1. non-crystalline In–Ga–Zn oxide with [In]:[Ga]:[Zn] = 3:1:2, O atom (bonded to 1 In and 2 Ga; 3.59 Å from the defect) at interstitial H (charge -1; as a hydroxyl; nearest metals Ga at 2.5 Å, In at 2.8 Å, Zn at 2.8 Å, Zn at 3.2 Å and Ga at 3.3 Å): r2SCAN (remark: not checked against measurements; a learned potential made the glass; it may ionize in a larger cell; metals trap two of the electrons, and in HSE06 such forms are almost never as stable as charge +1; without the cell's charged background, about 0.2 eV higher per unit of positive charge; with the core hole its sign may differ) initial-state O 1s binding-energy shift (relative to its element's mean in the defect-free film) 0.88 eV, initial-state O 1s binding-energy shift (relative to the same atom without the defect) 0.44 eV
2. (0001) surface of β-Si3N4 terminated by NH2 (6.0 nm⁻²) and NH (6.0 nm⁻²), etch step (*N)2(*NH)Si(OH) + HF(g) + H2O(g) → (*N)2(*NH)SiF + H2O(g) + H2O(g) (HF replacing OH, with H2O as the proton's relay), periodic slab with a lateral area of 1.50 nm²: HSE06-D3(BJ)//r2SCAN+rVV10 with a CCSD(T) cluster correction (remark: not checked against measurements) co-adsorption energy of both molecules before reaction (negative if bound) -1.15 eV, reaction energy (from the separated reactants to the separated products) -0.22 eV, reaction energy (from the separated reactants to the adsorbed products, before desorption) -1.16 eV, desorption energy of both gaseous products 0.94 eV
3. densified amorphous SiO2, one CH4 molecule, at one cell's lowest site, centred 2.91 Å from the nearest atom of the undisturbed glass, closest contact H to O 2.46 Å, at rest: r2SCAN+rVV10 (remark: the glass is a bond-switching model) harmonic wavenumber of the guest with the glass held still (7th highest mode) 1330 cm-1, harmonic wavenumber of the guest with the glass held still (8th highest mode) 1320 cm-1, harmonic wavenumber of the guest with the glass held still (9th highest mode) 1310 cm-1, harmonic wavenumber of the guest with the glass held still (10th highest mode) 380 cm-1, harmonic wavenumber of the guest with the glass held still (11th highest mode) 250 cm-1, harmonic wavenumber of the guest with the glass held still (12th highest mode) 230 cm-1
4. baddeleyite-type HfO2, pair made of N at an interstitial site and N at an interstitial site, charge state +2, at the O site coordinated by 3 Hf at 2.04–2.14 Å: r2SCAN Bader charge of O (one atom 1.7 Å from the defect's centre, the lower in value of 2 sorts there) -0.84 e, Bader charge of O (one atom 1.7 Å from the defect's centre, the higher in value of 2 sorts there) -0.77 e, Bader charge of O (one atom 2.4 Å from the defect's centre) -1.29 e, Bader charge of Hf (mean over 2 atoms 2.6 Å from the defect's centre) 2.62 e, Bader charge of O (mean over 2 atoms 2.7 Å from the defect's centre) -1.33 e, Bader charge of Hf (one atom 2.7 Å from the defect's centre) 2.59 e